Relaxed structures from a DFT study of interstitial O near the interface of amorphous HfO2 on monolayer MoS2

They can include metastable forms and reference structures, such as a clean host or a free molecule. Learned potentials proposed many of the starting structures, and made any amorphous part.

A periodic cell (H8Hf46Mo16O97S32), relaxed in r2SCAN+rVV10:
199
Lattice="12.6898 0 0 0 10.9897 0 0 0 19.6023" pbc="T T T"
S 1.15 1.402 1.526
S 4.313 1.409 1.52
S 7.493 1.411 1.504
S 10.671 1.423 1.55
S 2.726 4.139 1.54
S 5.897 4.147 1.509
S 9.093 4.138 1.52
S 12.262 4.135 1.521
S 1.161 6.894 1.498
S 4.305 6.907 1.522
S 7.494 6.895 1.488
S 10.676 6.881 1.483
S 2.747 9.661 1.506
S 5.899 9.662 1.533
S 9.088 9.677 1.506
S 12.275 9.66 1.484
Mo 9.08 5.985 3.05
Mo 1.16 8.727 3.049
Mo 7.491 8.727 3.047
Mo 10.688 8.723 3.026
Mo 2.734 0.49 3.085
Mo 5.907 0.496 3.077
Mo 9.075 0.501 3.078
Mo 12.259 0.478 3.079
Mo 1.149 3.227 3.1
Mo 4.325 3.235 3.082
Mo 7.492 3.243 3.063
Mo 10.673 3.249 3.1
Mo 2.739 5.981 3.075
Mo 5.909 5.986 3.053
Mo 12.264 5.982 3.057
Mo 4.322 8.736 3.076
S 1.141 1.384 4.643
S 4.325 1.403 4.642
S 7.485 1.417 4.636
S 10.659 1.398 4.65
S 2.752 4.154 4.647
S 5.915 4.167 4.62
S 9.069 4.172 4.633
S 12.262 4.178 4.643
S 1.159 6.901 4.62
S 4.334 6.899 4.622
S 7.496 6.906 4.603
S 10.664 6.903 4.592
S 2.733 9.638 4.631
S 5.92 9.644 4.632
S 9.09 9.616 4.57
S 12.264 9.614 4.591
H 9.049 10.112 6.696
H 11.284 7.442 6.965
O 2.523 2.029 7.199
H 9.065 3.397 7.16
O 12.097 2.58 7.32
O 11.95 10.683 7.267
O 12.165 7.521 7.353
O 9.212 10.777 7.376
H 6.354 5.414 7.45
Hf 10.761 1.202 7.568
O 1.641 4.775 7.598
O 6.768 6.287 7.574
O 3.689 6.631 7.638
O 5.384 3.876 7.798
O 4.354 9.81 7.817
O 8.996 2.795 7.922
O 1.948 9.799 7.967
Hf 3.148 0.534 8.318
O 5.227 1.093 8.26
Hf 1.079 2.86 8.313
Hf 3.648 4.734 8.267
O 11.059 4.987 8.341
Hf 0.006 9.295 8.392
O 7.626 8.975 8.491
Hf 0.145 5.829 8.551
Hf 3.292 8.241 8.624
Hf 6.648 2.582 8.66
Hf 6.032 10.209 8.848
O 1.331 7.527 9.043
O 7.563 0.666 9.266
O 1.083 1.133 9.298
Hf 7.271 7.047 9.271
O 9.17 6.423 9.447
O 10.766 8.837 9.42
Hf 9.165 10.05 9.426
O 10.527 0.715 9.472
O 3.026 3.192 9.559
O 7.545 4.376 9.569
Hf 9.672 4.389 9.621
O 5.354 8.101 9.565
O 0.621 4.263 9.867
O 3.783 5.533 10.154
O 3.212 0.194 10.324
O 0.477 9.724 10.346
O 12.249 6.55 10.447
O 6.015 2.524 10.531
O 11.182 3.169 10.598
O 3.101 8.296 10.742
O 5.835 10.582 10.777
O 8.509 8.529 10.873
Hf 10.28 7.341 10.97
O 8.628 2.634 11.055
O 6.552 6.217 11.09
Hf 1.209 0.523 11.184
Hf 0.915 7.961 11.163
Hf 4.674 6.988 11.272
O 8.957 10.915 11.341
Hf 7.177 1.049 11.434
Hf 10.382 1.55 11.369
Hf 3.031 3.973 11.43
O 10.319 5.323 11.384
Hf 6.911 4.151 11.556
Hf 12.275 4.673 11.618
O 1.601 5.395 11.938
Hf 4.095 10.205 11.861
O 1.86 2.294 12.077
O 11.702 8.286 12.153
O 12.118 0.745 12.272
O 4.96 4.223 12.283
O 5.285 8.608 12.475
O 2.122 10.237 12.473
Hf 8.36 9.295 12.789
O 8.249 4.67 13.043
O 9.37 7.384 13.016
O 1.573 7.883 13.011
O 4.596 0.617 13.083
O 6.926 2.411 13.062
O 3.833 6.548 13.107
O 7.193 10.859 13.179
O 12.38 3.54 13.342
O 9.849 1.63 13.358
O 12.245 6.106 13.518
O 10.025 9.827 13.623
O 2.863 4.009 13.671
Hf 1.895 6.075 13.946
Hf 1.398 2.578 14.114
Hf 11.165 7.904 14.111
Hf 11.244 0.362 14.219
O 6.085 5.955 14.187
Hf 8.589 3.025 14.309
Hf 5.116 7.757 14.321
Hf 4.707 4.468 14.431
Hf 8.109 6.278 14.39
O 7.263 8.316 14.374
Hf 1.697 9.455 14.366
Hf 5.991 0.904 14.454
O 1.815 0.556 14.645
O 12.342 9.576 14.614
O 3.68 9.161 14.823
Hf 11.661 4.766 15.045
O 4.89 2.517 15.144
O 10.022 6.055 15.108
O 1.021 4.583 15.279
O 1.529 7.541 15.34
O 12.538 1.739 15.375
O 10.299 3.272 15.369
O 3.515 5.874 15.433
O 7.813 4.492 15.543
O 7.631 1.763 15.581
O 5.904 10.339 15.713
O 9.908 8.634 15.897
O 10.402 0.478 16.032
O 2.358 2.627 16.093
O 12.009 6.781 16.073
O 5.384 7.863 16.336
O 7.923 6.935 16.449
O 5.253 4.537 16.582
Hf 7.226 8.94 16.606
O 1.724 9.693 16.587
Hf 1.424 0.759 16.685
Hf 4.018 9.529 16.833
Hf 11.221 2.223 17.082
Hf 4.317 2.513 17.102
O 11.888 4.243 17.09
Hf 10.181 6.936 17.063
Hf 1.273 4.009 17.246
Hf 0.861 7.773 17.162
O 3.416 0.545 17.253
Hf 7.138 5.107 17.34
Hf 3.808 6.008 17.423
Hf 10.342 9.963 17.42
O 8.28 10.596 17.449
Hf 7.749 1.654 17.574
O 12.426 10.741 17.64
O 1.61 5.982 17.763
O 3.147 7.948 17.762
O 5.773 1.473 17.895
O 0.56 2.232 17.924
O 11.593 8.254 17.974
O 9.582 2.289 18.114
O 3.252 4.05 18.059
O 9.203 5.429 18.113
O 5.782 9.409 18.15
O 8.975 8.351 18.231
O 7.3 3.501 18.313
O 11.413 0.478 18.45
H 9.524 4.562 18.41
O 5.646 6.212 18.489
H 5.973 10.261 18.571
H 5.78 7.106 18.835
H 8.834 8.284 19.182

A periodic cell (H8Hf46Mo16O97S32), relaxed in r2SCAN+rVV10:
199
Lattice="12.6898 0 0 0 10.9897 0 0 0 19.6023" pbc="T T T"
S 1.406 1.4 1.537
S 4.549 1.409 1.547
S 7.716 1.404 1.503
S 10.925 1.409 1.525
S 6.131 4.147 1.524
S 9.335 4.131 1.51
S 12.519 4.135 1.52
S 1.412 6.894 1.519
S 7.719 6.895 1.496
S 10.924 6.879 1.474
S 3 9.657 1.532
S 9.332 9.668 1.496
S 12.528 9.653 1.481
S 2.978 4.146 1.568
S 4.542 6.914 1.56
S 6.135 9.66 1.552
Mo 9.321 5.982 3.038
Mo 10.934 8.721 3.018
Mo 2.975 0.487 3.109
Mo 6.146 0.496 3.096
Mo 9.315 0.496 3.056
Mo 12.501 0.472 3.074
Mo 1.393 3.226 3.111
Mo 4.567 3.234 3.11
Mo 7.735 3.237 3.06
Mo 10.92 3.24 3.082
Mo 2.979 5.982 3.109
Mo 6.15 5.985 3.077
Mo 12.505 5.978 3.061
Mo 1.404 8.726 3.065
Mo 4.566 8.736 3.111
Mo 7.737 8.726 3.055
S 1.364 1.38 4.648
S 7.74 1.416 4.631
S 10.888 1.393 4.628
S 6.171 4.159 4.638
S 9.32 4.166 4.618
S 12.491 4.169 4.643
S 1.385 6.902 4.642
S 7.752 6.902 4.612
S 10.897 6.898 4.579
S 9.345 9.619 4.562
S 12.501 9.615 4.596
S 4.565 1.402 4.669
S 2.986 4.151 4.677
S 4.58 6.896 4.658
S 2.968 9.636 4.658
S 6.174 9.645 4.654
H 9.015 10.105 6.672
H 11.232 7.436 6.983
O 2.465 2.034 7.226
H 9.005 3.407 7.157
O 12.044 2.573 7.332
O 11.877 10.654 7.265
O 9.127 10.787 7.345
H 6.265 5.43 7.415
O 12.111 7.507 7.376
Hf 10.706 1.19 7.542
O 6.679 6.302 7.543
O 1.561 4.756 7.609
O 3.615 6.615 7.61
O 5.297 3.869 7.776
O 4.283 9.783 7.81
O 8.924 2.808 7.919
O 1.88 9.768 7.963
O 5.143 1.08 8.245
Hf 3.075 0.505 8.307
Hf 1.016 2.846 8.343
Hf 3.565 4.724 8.26
O 10.992 4.968 8.357
Hf 12.635 9.284 8.413
O 7.539 8.967 8.467
Hf 6.563 2.585 8.643
Hf 0.071 5.811 8.563
Hf 3.233 8.207 8.633
Hf 5.955 10.202 8.834
O 1.274 7.497 9.057
O 7.474 0.668 9.235
O 0.995 1.101 9.293
Hf 7.17 7.036 9.257
O 10.448 0.71 9.438
O 9.081 6.418 9.428
O 10.68 8.843 9.409
Hf 9.074 10.056 9.396
O 2.954 3.194 9.578
O 7.438 4.399 9.552
Hf 9.574 4.385 9.622
O 5.265 8.079 9.575
O 0.588 4.253 9.923
O 3.649 5.566 10.14
O 3.132 0.178 10.307
O 12.156 6.536 10.432
O 0.425 9.685 10.368
O 5.918 2.53 10.507
O 11.107 3.184 10.584
O 3.028 8.288 10.769
O 8.412 8.539 10.839
O 5.766 10.572 10.768
Hf 10.184 7.347 10.935
O 8.538 2.648 10.996
O 6.464 6.222 11.09
Hf 1.131 0.521 11.186
Hf 0.856 7.903 11.171
Hf 10.292 1.559 11.321
Hf 4.579 6.951 11.312
O 8.854 10.93 11.306
Hf 7.083 1.064 11.415
Hf 2.868 4.008 11.431
O 10.232 5.333 11.389
Hf 6.796 4.158 11.543
Hf 12.173 4.672 11.639
Hf 4.016 10.182 11.83
O 1.471 5.476 11.971
O 1.757 2.295 12.105
O 11.626 8.245 12.129
O 12.025 0.753 12.207
O 4.825 4.274 12.254
O 5.199 8.602 12.483
O 2.054 10.26 12.494
Hf 8.251 9.308 12.752
O 4.501 0.603 13.05
O 6.819 2.439 13.02
O 8.163 4.677 13.008
O 9.264 7.399 12.97
O 1.492 7.898 13.036
O 3.722 6.56 13.158
O 7.114 10.888 13.175
O 9.795 1.705 13.295
O 12.302 3.604 13.377
O 9.953 9.839 13.506
O 2.733 4.044 13.687
O 12.191 6.176 13.684
Hf 1.751 6.097 14.026
Hf 11.037 7.953 14.055
Hf 11.167 0.371 14.163
Hf 1.296 2.59 14.17
O 5.996 5.971 14.175
Hf 8.508 3.02 14.266
Hf 5.008 7.771 14.337
Hf 1.585 9.465 14.338
Hf 5.866 0.893 14.441
Hf 4.602 4.489 14.426
Hf 8.038 6.286 14.362
O 7.186 8.323 14.362
O 12.237 9.587 14.579
O 1.655 0.509 14.739
O 3.517 9.099 14.896
O 4.741 2.517 15.104
O 9.987 6.192 15.113
Hf 11.548 4.798 15.188
O 12.402 1.802 15.336
O 0.918 4.58 15.358
O 1.32 7.576 15.419
O 7.48 1.812 15.525
O 10.15 3.301 15.455
O 7.785 4.533 15.483
O 3.416 5.84 15.485
O 5.717 10.313 15.672
O 10.095 0.571 15.782
O 9.808 8.738 15.871
O 2.205 2.584 16.147
O 5.319 7.828 16.334
O 7.852 6.907 16.439
O 11.951 6.557 16.462
Hf 7.151 8.888 16.547
O 5.268 4.498 16.591
O 1.71 9.627 16.708
Hf 1.258 0.737 16.832
Hf 3.992 9.505 16.892
Hf 11.163 2.108 17.014
Hf 4.214 2.465 17.079
Hf 10.113 7.127 17.1
O 3.377 0.532 17.234
O 11.794 4.094 17.171
O 8.054 10.567 17.174
O 11.993 0.152 17.309
Hf 1.178 3.997 17.326
Hf 7.183 5.075 17.307
Hf 0.78 7.732 17.323
Hf 10.198 10.207 17.348
Hf 7.715 1.576 17.495
Hf 3.795 5.955 17.458
O 3.147 7.86 17.751
O 5.781 1.611 17.925
O 1.578 5.934 17.895
O 11.489 8.493 17.921
O 0.491 2.222 18.054
O 7.831 3.458 18.132
O 3.214 3.99 18.057
O 9.717 1.291 18.196
O 9.138 5.68 18.235
O 8.832 8.503 18.22
O 5.736 9.374 18.158
O 1.434 9.851 18.151
O 5.672 6.116 18.495
H 5.964 10.193 18.619
H 9.513 4.895 18.652
H 5.824 6.977 18.907
H 8.643 8.32 19.146

A periodic cell (H8Hf46Mo16O97S32), relaxed in r2SCAN+rVV10:
199
Lattice="12.6898 0 0 0 10.9897 0 0 0 19.6023" pbc="T T T"
S 1.374 1.371 1.549
S 7.691 1.373 1.514
S 10.897 1.379 1.541
S 6.104 4.117 1.531
S 9.308 4.103 1.52
S 12.489 4.106 1.532
S 1.382 6.861 1.53
S 7.694 6.867 1.506
S 10.895 6.851 1.489
S 2.967 9.629 1.542
S 9.301 9.637 1.52
S 12.498 9.623 1.498
S 4.521 1.377 1.554
S 2.947 4.113 1.575
S 4.513 6.883 1.569
S 6.109 9.626 1.56
Mo 10.905 8.69 3.036
Mo 12.474 0.443 3.09
Mo 2.946 0.457 3.119
Mo 6.118 0.463 3.104
Mo 9.287 0.468 3.073
Mo 1.364 3.195 3.123
Mo 4.539 3.203 3.116
Mo 7.707 3.207 3.069
Mo 10.892 3.212 3.095
Mo 12.477 5.948 3.073
Mo 2.951 5.95 3.118
Mo 6.123 5.954 3.085
Mo 9.293 5.952 3.05
Mo 1.375 8.694 3.078
Mo 4.537 8.706 3.117
Mo 7.706 8.694 3.07
S 7.708 1.386 4.642
S 10.861 1.366 4.641
S 6.142 4.129 4.644
S 9.291 4.136 4.629
S 7.721 6.87 4.623
S 10.87 6.867 4.595
S 9.314 9.588 4.578
S 12.474 9.585 4.611
S 1.339 1.351 4.662
S 4.537 1.372 4.676
S 2.96 4.12 4.685
S 12.464 4.139 4.654
S 1.359 6.869 4.653
S 4.552 6.865 4.664
S 2.941 9.605 4.667
S 6.141 9.614 4.665
H 9.007 10.107 6.676
H 11.244 7.457 6.991
H 9.004 3.398 7.136
O 2.465 2.032 7.228
O 12.053 2.572 7.334
O 11.894 10.657 7.275
O 9.133 10.792 7.344
H 6.256 5.423 7.404
O 12.126 7.524 7.378
Hf 10.719 1.186 7.537
O 6.661 6.3 7.524
O 1.572 4.754 7.605
O 3.611 6.624 7.61
O 5.301 3.873 7.768
O 4.285 9.795 7.809
O 8.931 2.814 7.912
O 1.885 9.778 7.977
Hf 3.08 0.513 8.321
O 5.146 1.089 8.252
Hf 3.573 4.732 8.257
O 11.007 4.98 8.331
Hf 1.022 2.846 8.351
Hf 12.646 9.291 8.436
O 7.542 8.974 8.458
Hf 6.566 2.591 8.646
Hf 0.086 5.82 8.552
Hf 3.236 8.218 8.633
Hf 5.958 10.209 8.833
O 1.282 7.506 9.066
O 7.479 0.677 9.234
Hf 7.168 7.036 9.233
O 1.013 1.105 9.31
O 10.448 0.714 9.435
O 9.084 6.427 9.369
O 10.679 8.853 9.395
Hf 9.068 10.068 9.396
O 7.442 4.409 9.541
O 2.967 3.202 9.575
Hf 9.578 4.395 9.582
O 5.276 8.085 9.559
O 0.594 4.259 9.917
O 3.67 5.572 10.139
O 3.151 0.182 10.32
O 12.161 6.534 10.417
O 0.432 9.685 10.399
O 5.923 2.543 10.51
O 11.102 3.198 10.552
O 3.044 8.298 10.764
O 8.418 8.542 10.832
O 5.784 10.564 10.769
Hf 10.174 7.351 10.883
O 8.534 2.662 10.993
O 6.482 6.231 11.079
Hf 1.148 0.522 11.211
Hf 0.87 7.895 11.192
Hf 10.286 1.58 11.3
Hf 4.601 6.974 11.298
O 8.85 10.94 11.31
Hf 7.072 1.073 11.423
Hf 2.891 4.024 11.423
O 10.219 5.34 11.355
Hf 6.819 4.168 11.544
Hf 12.167 4.679 11.618
Hf 4.026 10.197 11.855
O 1.473 5.498 11.957
O 1.766 2.324 12.09
O 11.584 8.209 12.095
O 12.019 0.803 12.191
O 4.85 4.27 12.259
O 5.228 8.605 12.487
O 2.093 10.295 12.524
Hf 8.221 9.315 12.752
O 4.556 0.652 13.019
O 6.847 2.453 13.028
O 8.172 4.696 13.027
O 9.233 7.384 12.971
O 1.547 7.927 13.036
O 3.749 6.556 13.135
O 7.119 10.899 13.185
O 9.794 1.731 13.294
O 12.294 3.611 13.363
O 9.884 9.859 13.564
O 2.752 4.071 13.666
O 12.178 6.176 13.657
O 12.279 9.543 13.93
Hf 1.774 6.122 13.989
Hf 10.954 7.856 14.012
Hf 11.131 0.41 14.132
Hf 1.318 2.626 14.149
O 6.007 5.966 14.181
Hf 8.522 3.048 14.284
Hf 5.016 7.761 14.339
Hf 4.611 4.497 14.427
Hf 8.023 6.291 14.397
O 7.173 8.332 14.393
Hf 1.646 9.514 14.433
Hf 5.886 0.918 14.451
O 1.759 0.596 14.681
O 3.574 9.133 14.844
O 4.776 2.539 15.121
O 9.981 6.162 15.12
Hf 11.567 4.783 15.182
O 0.935 4.602 15.326
O 12.447 1.818 15.359
O 1.311 7.613 15.375
O 12.318 9.982 15.373
O 7.511 1.817 15.528
O 10.171 3.301 15.468
O 7.792 4.548 15.512
O 3.429 5.89 15.466
O 5.711 10.34 15.682
O 10.158 0.615 15.829
O 9.936 8.699 15.844
O 2.267 2.64 16.111
O 11.982 6.564 16.421
O 5.257 7.83 16.364
O 7.852 6.947 16.473
O 5.281 4.545 16.59
Hf 7.096 8.917 16.579
Hf 1.283 0.751 16.723
O 1.749 9.714 16.737
Hf 3.924 9.551 16.878
Hf 11.224 2.117 17.064
Hf 4.24 2.5 17.098
Hf 10.174 7.125 17.109
O 8.099 10.553 17.133
O 11.831 4.112 17.172
O 3.363 0.59 17.301
Hf 1.229 4.021 17.296
Hf 7.196 5.093 17.334
Hf 0.821 7.771 17.258
Hf 10.281 10.203 17.313
Hf 3.811 6.023 17.447
O 12.071 0.182 17.486
Hf 7.759 1.576 17.495
O 1.62 5.969 17.839
O 3.104 7.931 17.827
O 5.814 1.611 17.916
O 11.602 8.487 17.938
O 0.57 2.251 18.024
O 7.835 3.461 18.137
O 3.251 4.041 18.056
O 9.74 1.305 18.214
O 9.168 5.681 18.23
O 8.956 8.54 18.224
O 5.69 9.451 18.159
O 5.68 6.126 18.518
H 9.539 4.89 18.639
H 5.896 10.307 18.562
H 5.844 6.946 19
H 8.839 8.413 19.172

A periodic cell (H8Hf46Mo16O97S32), relaxed in r2SCAN+rVV10:
199
Lattice="12.6898 0 0 0 10.9897 0 0 0 19.6023" pbc="T T T"
O 0.995 7.363 0.103
S 1.143 1.728 1.517
S 4.314 1.729 1.492
S 7.491 1.728 1.501
S 10.667 1.744 1.541
S 5.912 4.446 1.503
S 9.09 4.44 1.538
S 2.72 4.457 1.505
S 12.243 4.451 1.526
S 4.314 7.226 1.478
S 7.493 7.203 1.464
S 10.672 7.181 1.477
S 2.735 9.987 1.478
S 5.892 9.994 1.493
S 9.074 10.005 1.478
S 12.257 9.989 1.456
S 1.112 7.253 1.587
Mo 2.758 6.294 3.04
Mo 5.903 6.305 3.031
Mo 9.071 6.302 3.044
Mo 7.479 9.043 3.009
Mo 10.672 9.038 2.997
Mo 1.148 9.096 3.045
Mo 4.316 9.056 3.039
Mo 2.737 0.813 3.061
Mo 5.902 0.816 3.058
Mo 9.066 0.813 3.065
Mo 12.249 0.796 3.066
Mo 1.145 3.55 3.086
Mo 7.488 3.549 3.075
Mo 4.317 3.551 3.056
Mo 10.671 3.554 3.116
Mo 12.222 6.285 3.074
S 9.071 9.921 4.531
S 1.143 1.703 4.622
S 4.321 1.727 4.62
S 7.476 1.718 4.635
S 2.751 4.473 4.624
S 5.896 4.489 4.608
S 9.062 4.489 4.642
S 1.163 7.23 4.581
S 4.332 7.229 4.597
S 7.478 7.23 4.584
S 10.635 7.237 4.594
S 12.234 9.938 4.574
S 2.749 9.975 4.616
S 5.911 9.957 4.599
S 10.648 1.687 4.652
S 12.262 4.472 4.662
H 8.994 10.055 6.692
H 11.265 7.336 7.011
O 2.517 1.919 7.223
H 9.056 3.319 7.166
O 12.104 2.49 7.342
O 11.939 10.585 7.302
H 6.347 5.326 7.409
O 12.158 7.409 7.374
O 9.199 10.702 7.375
O 6.78 6.19 7.528
Hf 10.76 1.119 7.571
O 1.631 4.655 7.62
O 3.684 6.509 7.621
O 5.365 3.767 7.777
O 4.339 9.69 7.812
O 8.989 2.712 7.924
O 1.935 9.67 7.964
Hf 3.129 0.406 8.324
O 5.202 0.982 8.261
Hf 3.632 4.619 8.273
O 11.047 4.88 8.347
Hf 1.08 2.744 8.355
Hf 12.688 9.183 8.418
O 7.608 8.875 8.467
Hf 0.135 5.71 8.57
Hf 3.283 8.114 8.621
Hf 6.626 2.485 8.657
Hf 6.012 10.101 8.845
O 1.331 7.4 9.055
Hf 7.253 6.933 9.246
O 7.532 0.569 9.254
O 1.074 1.002 9.311
O 9.159 6.325 9.425
O 10.745 8.745 9.416
Hf 9.14 9.958 9.409
O 10.501 0.623 9.459
O 5.342 7.976 9.549
O 3.014 3.088 9.585
O 7.516 4.295 9.559
Hf 9.647 4.292 9.618
O 0.619 4.15 9.906
O 3.741 5.437 10.155
O 3.202 0.063 10.328
O 12.233 6.439 10.449
O 0.48 9.589 10.367
O 5.993 2.435 10.524
O 11.16 3.08 10.585
O 3.095 8.186 10.746
O 8.483 8.429 10.841
O 5.828 10.451 10.781
Hf 10.261 7.243 10.945
O 8.597 2.549 11.023
O 6.545 6.114 11.081
Hf 1.199 0.405 11.207
Hf 0.925 7.821 11.185
Hf 10.352 1.463 11.342
Hf 4.666 6.873 11.265
O 8.917 10.826 11.319
Hf 7.139 0.955 11.422
O 10.297 5.232 11.387
Hf 2.982 3.893 11.453
Hf 6.903 4.057 11.565
Hf 12.239 4.556 11.646
Hf 4.069 10.083 11.872
O 1.536 5.318 11.977
O 1.833 2.191 12.093
O 11.688 8.149 12.137
O 12.084 0.652 12.218
O 4.939 4.112 12.279
O 5.257 8.48 12.491
O 2.109 10.122 12.5
Hf 8.307 9.191 12.747
O 4.59 0.55 13.027
O 9.328 7.287 12.99
O 1.561 7.769 13.049
O 6.922 2.334 13.054
O 8.263 4.583 13.058
O 3.788 6.402 13.073
O 7.175 10.766 13.173
O 9.852 1.601 13.323
O 12.36 3.476 13.373
O 9.989 9.732 13.531
O 2.839 3.909 13.687
O 12.253 6.063 13.715
Hf 1.824 5.963 14.011
Hf 1.372 2.48 14.141
Hf 11.1 7.852 14.071
Hf 11.22 0.258 14.172
O 6.1 5.826 14.167
Hf 8.611 2.928 14.315
Hf 5.015 7.569 14.305
Hf 5.958 0.82 14.42
Hf 4.707 4.344 14.424
Hf 8.131 6.194 14.412
O 7.232 8.204 14.363
Hf 1.644 9.323 14.412
O 12.298 9.494 14.553
O 1.768 0.413 14.675
O 3.617 8.988 14.822
O 4.865 2.405 15.144
Hf 11.633 4.695 15.244
O 10.074 6.109 15.169
O 12.502 1.645 15.348
O 1.006 4.432 15.327
O 3.559 5.785 15.416
O 1.392 7.411 15.418
O 7.607 1.663 15.55
O 10.253 3.183 15.493
O 7.902 4.467 15.545
O 5.758 10.254 15.657
O 10.217 0.435 15.842
O 9.993 8.616 15.895
O 2.351 2.462 16.093
O 5.317 7.699 16.31
Hf 7.09 8.836 16.447
O 5.374 4.418 16.591
O 12.063 6.351 16.578
O 7.933 6.919 16.581
Hf 1.366 0.594 16.722
O 1.73 9.551 16.666
Hf 3.956 9.387 16.837
Hf 11.309 1.961 17.06
Hf 4.327 2.304 17.114
O 11.94 3.922 17.196
Hf 10.272 7.047 17.17
O 3.422 0.405 17.314
Hf 1.333 3.829 17.289
O 8.151 10.297 17.331
O 12.162 0.033 17.409
Hf 7.277 4.979 17.359
Hf 3.899 5.852 17.418
Hf 0.937 7.597 17.352
Hf 10.379 10.052 17.394
Hf 7.843 1.402 17.515
O 1.81 5.74 17.753
O 3.183 7.784 17.786
O 11.769 8.441 17.822
O 5.896 1.41 17.93
O 0.664 2.068 18.039
O 7.852 3.302 18.134
O 3.372 3.825 18.066
O 5.73 9.269 18.115
O 9.824 1.17 18.224
O 9.273 5.506 18.179
O 5.739 6.051 18.517
H 5.942 10.121 18.525
H 9.681 4.721 18.56
O 9.489 8.439 18.613
H 5.883 6.941 18.867
H 8.565 8.507 18.874
